DFT results

| crystal | case | theory | result |
|---|---|---|---|
| first transition state in the aqueous oxidation of the Si-C bond of Si(OH)F2-CH2SiH3 (a cluster model of SiC or SiCO) by H2O2 | 3 further explicit waters, etchant at 1 mol/L, multistep oxidation; at this point: Si-O forms and H transfer | ωB97M-V/SMD//B3LYP-D4 | Si-C Wiberg bond order (bond to the leaving group) 0.76; intrinsic atomic orbital charge on the central Si 1.87 e; intrinsic atomic orbital charge on the leaving C -1.13 e; Si-O Wiberg bond order (forming bond) 0.40 |
| the first transition state in the aqueous cleavage of the Si-C bond of Si(OH)F2-CH2SiH3 (a cluster model of SiC or SiCO) by water (helped by ethylenediamine) | 3 further explicit waters, etchant at 1 mol/L, associative path; at this point: Si-O forms and H transfer | ωB97M-V/SMD//B3LYP-D4 | Si-C Wiberg bond order (bond to the leaving group) 0.80; intrinsic atomic orbital charge on the central Si 1.92 e; intrinsic atomic orbital charge on the leaving C -1.14 e; Si-O Wiberg bond order (forming bond) 0.13 |
| second transition state in the aqueous cleavage of the Si-C bond of SiF3-CH2CH2SiH3 (a cluster model of SiC or SiCO) by acid hydrolysis with H3O⁺ | 3 further explicit waters, etchant at 1 mol/L, associative path; at this point: Si-O forms, Si-C breaks and 2 H transfers | ωB97M-V/SMD//B3LYP-D4 | Si-C Wiberg bond order (bond to the leaving group) 0.45; intrinsic atomic orbital charge on the central Si 1.98 e; intrinsic atomic orbital charge on the leaving C -0.69 e |
| second intermediate in the aqueous cleavage of the Si-C bond of Si(OH)2F-CH3 (a cluster model of a low-k organosilicate) by two HF | 3 further explicit waters, etchant at 1 mol/L, its parts already together, associative path; at this point: adduct | ωB97M-V/SMD//B3LYP-D4 | Si-C Wiberg bond order (bond to the leaving group) 0.74; intrinsic atomic orbital charge on the central Si 1.87 e; intrinsic atomic orbital charge on the leaving C -0.92 e |
| second intermediate in the aqueous cleavage of the Si-C bond of SiF3-C(SiH3)3 (a cluster model of SiC or SiCO) by F⁻ | 3 further explicit waters, etchant at 1 mol/L, associative path; at this point: adduct | ωB97M-V/SMD//B3LYP-D4 | Si-C Wiberg bond order (bond to the leaving group) 0.63; intrinsic atomic orbital charge on the central Si 1.89 e; intrinsic atomic orbital charge on the leaving C -1.43 e; Si-O Wiberg bond order (new bond) 0.35 |
| first intermediate in the aqueous cleavage of the Si-C bond of SiF3-C≡CH (a cluster model of a low-k film, as made or after a plasma) by OH⁻ | 3 further explicit waters, etchant at 1 mol/L, associative path; at this point: adduct | ωB97M-V/SMD//B3LYP-D4 | Si-C Wiberg bond order (bond to the leaving group) 0.70; intrinsic atomic orbital charge on the central Si 1.91 e; intrinsic atomic orbital charge on the leaving C -0.48 e; Si-O Wiberg bond order (new bond) 0.76 |
| the second transition state in the aqueous cleavage of the Si-C bond of SiF3-CH2NH2 (a cluster model of a low-k film, as made or after a plasma) by HF2⁻ | 3 further explicit waters, etchant at 1 mol/L, associative path; at this point: Si-F forms | ωB97M-V/SMD//B3LYP-D4 | Si-C Wiberg bond order (bond to the leaving group) 0.70; intrinsic atomic orbital charge on the central Si 1.95 e; intrinsic atomic orbital charge on the leaving C -0.58 e; Si-F Wiberg bond order (forming bond) 0.06 |
| second transition state in the aqueous cleavage of the Si-C bond of Si(OSiH3)(OH)2-CH3 (a cluster model of a low-k organosilicate) by water (helped by NH3) | 3 further explicit waters, etchant at 1 mol/L, associative path; at this point: Si-C breaks and H transfer | ωB97M-V/SMD//B3LYP-D4 | Si-C Wiberg bond order (bond to the leaving group) 0.21; intrinsic atomic orbital charge on the central Si 1.86 e; intrinsic atomic orbital charge on the leaving C -1.03 e |
| the first transition state in the aqueous cleavage of the Si-C bond of Si(OH)3-CH3 (a cluster model of a low-k organosilicate) by water | 6 further explicit waters, in pure water, dissociative path; at this point: Si-C breaks and 3 H transfers | ωB97M-V/SMD//B3LYP-D4 | Si-C Wiberg bond order (bond to the leaving group) 0.43; intrinsic atomic orbital charge on the central Si 1.85 e; intrinsic atomic orbital charge on the leaving C -0.92 e |
| the second transition state in the aqueous cleavage of the Si-C bond of SiF3-CH=CH2 (a cluster model of a low-k film, as made or after a plasma) by HF | 3 further explicit waters, etchant at 1 mol/L, associative path; at this point: Si-C breaks and 2 H transfers | ωB97M-V/SMD//B3LYP-D4 | Si-C Wiberg bond order (bond to the leaving group) 0.52; intrinsic atomic orbital charge on the central Si 2.02 e; intrinsic atomic orbital charge on the leaving C -0.66 e |